Simulation summary

Q: What does DFT (PBEsol) give for CoCuSnBi(11-20) surface [P3m1] (4.1 Å thick layer)?
A: The E_vac − EF is 4.23 eV.

Task: estimate the r²SCAN0 result for a neutral He interstitial in LuCuO2 [P63/mmc] (32-atom cell).
Answer: calculated widest DOS gap near the Fermi level EF 4.595 eV and calculated HOMO-LUMO gap 4.595 eV